First-principles data

Q: What does HSE06-D3(BJ)//r2SCAN+rVV10 give for the reaction H* + H* → H2(g) (recombinative desorption) at two neighbouring top atoms (Ga-H and Ga-H) on H-covered GaN(0001), with one Al atom in the nearest like top site that isn't bonded to the site (H-covered to 0.75 monolayer, 1.05 nm² periodic surface cell) (remark: r2SCAN+rVV10 missed its lab check on barriers)?
A: The E$_{a}$ is 2.67 eV and the ΔE‡_rev (adsorbed products) is 0.36 eV.